First-principles data

Crystal  System  Method  Remark  Adsorption free energy in the harmonic approximation at 200 °C and 10 Pa [eV]  Adsorption free energy in the harmonic approximation at 300 °C and 10 Pa [eV]  Adsorption free energy in the harmonic approximation at 400 °C and 10 Pa [eV]
TiBr4/C49-TiSi2(021) (Si-terminated, a < c < b)  -  rev-vdW-DF2  this method missed its lab check on binding energies; some starts fell apart, so it may be short-lived  0.74  0.99  1.24
Mo(111) with adsorbed BBr3  -  optB88-vdW//rev-vdW-DF2  the same calculation in rev-vdW-DF2 missed its lab check on binding energies; some starts fell apart, so it may be short-lived  -1.85  -1.60  -1.36
CO2 adsorbed on Ru(10-15)  -  r2SCAN+rVV10//rev-vdW-DF2  the same calculation in rev-vdW-DF2 missed its lab check on binding energies  -0.32  -0.07  0.17
Ir(211) with adsorbed SiHF3  -  optB88-vdW//rev-vdW-DF2  the same calculation in rev-vdW-DF2 missed its lab check on binding energies  0.75  0.96  1.17
Hacac* on Rh(211)  Hacac: acetylacetone (enol)  r2SCAN+rVV10//rev-vdW-DF2  the same calculation in rev-vdW-DF2 missed its lab check on binding energies; the slab's lower magnetic state isn't used  -1.01  -0.72  -0.44
SiBr2Cl2 adsorbed on Si-terminated tetragonal MoSi2(112)  -  rev-vdW-DF2  this method missed its lab check on binding energies  0.81  1.07  1.32
CH3CCC(CH3)O adsorbed on the Al/Rh-terminated RhAl(110) surface  -  optB88-vdW//rev-vdW-DF2  the same calculation in rev-vdW-DF2 missed its lab check on binding energies  -1.24  -0.93  -0.62
adsorbed SiH3Cl on Si-terminated Mo3Si(110)  -  rev-vdW-DF2  this method missed its lab check on binding energies  -0.32  -0.06  0.19
Al(iPr-amd)(CH3)2 adsorbed on Cu(111)  iPr-amd: N,N'-diisopropylacetamidinate  r2SCAN+rVV10//rev-vdW-DF2  the same calculation in rev-vdW-DF2 missed its lab check on binding energies  0.20  0.49  0.78
CpH adsorbed on Si-terminated CoSi2(111)  -  rev-vdW-DF2  this method missed its lab check on binding energies  0.36  0.66  0.94
adsorbed Al(C2H5)Br2 on Al-terminated Al3Ti(110)  -  rev-vdW-DF2  this method missed its lab check on binding energies; some starts fell apart, so it may be short-lived  -0.55  -0.27  0.00
(CH3)2NNH2 on N-terminated ε-TaN(10-11)  -  rev-vdW-DF2  this method missed its lab check on binding energies  -0.66  -0.39  -0.11